Computed values

When tetragonal Co₉Pd₂Al₅Te₂ (I4/mmm) is calculated with DFT (r2SCAN), the volume is 13.3 Å³/atom.

We ran DFT (r2SCAN) on the (100) surface of tetragonal Al₃GeP₂ (I4̄m2) and found that its vacuum work function is 4.75 eV.

When Co2TaAl (P4/mmm) is calculated with DFT (r2SCAN), the G is 107 GPa and the Young's modulus (Y) is 273 GPa.

We ran an optimally tuned hybrid (PBE-based, with a spin-orbit correction) on YAgF4 (P3) and found that its calculated difference between the minimum direct gap and the fundamental gap with the optimally tuned hybrid functional is 0.03 eV.